First-principles data

W(NtBu)2(NMe2)2 adsorbed on hydroxylated α-Al2O3(0001), with 15.3 bridging OH per nm², not dissociated, surface concentration 0.73E14 cm-2 / HSE06-D3//r²SCAN+rVV10 (remark: not checked against measurements) / adsorption energy (negative if bound): -1.23 eV
SF₆ on hydroxylated m-HfO₂ (1̄11) with 2.3 on-top OH, 2.3 bridging OH and 2.3 co-adsorbed H₂O molecules per nm², not dissociated, surface concentration 0.76E14 cm-2 / r²SCAN+rVV10 (remark: not checked against measurements) / adsorption energy (negative if bound): -0.38 eV
amorphous SiO₂ bearing 4.1 OH per nm², with adsorbed InCl₃, not dissociated, surface concentration 0.69E14 cm-2 / rev-vdW-DF2//r²SCAN+rVV10 (remark: the same calculation in r2SCAN+rVV10 missed its lab check; one small patch, and a learned potential made the glass; counts from the monomer, though the vapour can be largely dimers; the surface is metastable, as it has a lower form) / adsorption energy (negative if bound): -1.20 eV
Hf(OtBu)4 adsorbed on bare Ru(0001), not dissociated, surface concentration 0.63E14 cm-2 / vdW-DF2 (remark: the same calculation in r2SCAN+rVV10 missed its lab check) / adsorption energy (negative if bound): -1.13 eV
AlMe2Cl adsorbed on Si0.5Ge0.5(100)-(2×1), with one Cl on each dimer atom, not dissociated, surface concentration 0.82E14 cm-2 / HSE06-D3//r²SCAN+rVV10 (remark: not checked against measurements; one random arrangement of the alloy; counts from the monomer, though the vapour can be largely dimers; at best metastable, as a reacted form is lower in r2SCAN+rVV10) / adsorption energy (negative if bound): -0.58 eV
GaMe3 adsorbed on Si(100)-(2×1), with one NH2 and one H on each dimer, and every NH2 on the same side of the row, not dissociated, surface concentration 0.85E14 cm-2 / HSE06-D3//r²SCAN+rVV10 (remark: not checked against measurements) / adsorption energy (negative if bound): -1.04 eV
AlMeCl2 adsorbed on β-Si3N4(0001) with 6.0 NH2 and 6.0 NH per nm², not dissociated, surface concentration 0.67E14 cm-2 / ωB97M-V//r²SCAN+rVV10 (remark: not checked against measurements; counts from the monomer, though the vapour can be largely dimers) / adsorption energy (negative if bound): -2.05 eV
H₂ on acac-precovered Ir(111) (3.1 acac/nm²), 1.61 nm² cell, acac: acetylacetonate / r²SCAN+rVV10//rev-vdW-DF2 (remark: the same calculation in rev-vdW-DF2 missed its lab check on clean surfaces; an adsorbed state may be short-lived; only a state on top of the layer, and a chemisorbed one may have been missed; it may split as it lands; the layer has a lower arrangement that the search missed; the search may have missed a lower arrangement of the layer) / adsorption energy (negative if bound): -0.06 eV